DFT results

NiSi in Pnma, interstitial Br, Br takes a site of Si and pushes that atom out, under 1 bar of Br2, if no compound forms; RPBE on rescaled r²SCAN geometries (remark: not checked against measurements; the small cell strains the interstitial, raising its energy); log₁₀ solubility of Br (Br/host atomic ratio) at 100 °C -76.4; log₁₀ solubility of Br (Br/host atomic ratio) at 400 °C -44.5; log₁₀ solubility of Br (Br/host atomic ratio) at 800 °C -29.6
ditantalum nitride in #162, Br$_{i}$ defect, under 1 bar each of HBr and H2, if no compound forms; DFT (r2SCAN) (remark: not checked against measurements; the lowest interstitial has a host atom off its site, which may take a high barrier to reach; in the undisturbed crystal it would dissolve less, bind to vacancies more strongly and perhaps move faster; the small cell strains the interstitial, raising its energy); log₁₀ solubility of Br (Br/host atomic ratio) at 100 °C -115.8; log₁₀ solubility of Br (Br/host atomic ratio) at 400 °C -66.6; log₁₀ solubility of Br (Br/host atomic ratio) at 800 °C -43.7
platinum in #225, Br$_{i}$ defect, under 1 bar of Br2, if no compound forms; RPBE on rescaled r²SCAN geometries (remark: not checked against measurements; run without spin, though r2SCAN would give the crystal moments; the small cell strains the interstitial, raising its energy); log₁₀ solubility of Br (Br/host atomic ratio) at 100 °C -94.3; log₁₀ solubility of Br (Br/host atomic ratio) at 400 °C -54.5; log₁₀ solubility of Br (Br/host atomic ratio) at 800 °C -36.0
IrAl in Pm-3m, interstitial Br, under 1 bar each of HBr and H2, if no compound forms; PBEsol on rescaled r²SCAN geometries (remark: not checked against measurements; the real crystal is probably full of vacancies, unlike this ideal one; the small cell strains the interstitial, raising its energy); log₁₀ solubility of Br (Br/host atomic ratio) at 100 °C -148.8; log₁₀ solubility of Br (Br/host atomic ratio) at 400 °C -84.6; log₁₀ solubility of Br (Br/host atomic ratio) at 800 °C -54.7
titanium disilicide in #63, Br$_{i}$ defect, Br takes a site of Si and pushes that atom out, under 1 bar of Br2, if no compound forms; DFT (r2SCAN) (remark: not checked against measurements; the lowest interstitial has a host atom off its site, which may take a high barrier to reach); log₁₀ solubility of Br (Br/host atomic ratio) at 100 °C -104.3; log₁₀ solubility of Br (Br/host atomic ratio) at 400 °C -59.9; log₁₀ solubility of Br (Br/host atomic ratio) at 800 °C -39.2
WC in P-6m2, interstitial Br, Br takes a site of C and pushes that atom out, under 1 bar each of HBr and H2, if no compound forms; PBEsol on rescaled r²SCAN geometries (remark: not checked against measurements; the small cell strains the interstitial, raising its energy); log₁₀ solubility of Br (Br/host atomic ratio) at 100 °C -152.1; log₁₀ solubility of Br (Br/host atomic ratio) at 400 °C -86.7; log₁₀ solubility of Br (Br/host atomic ratio) at 800 °C -56.3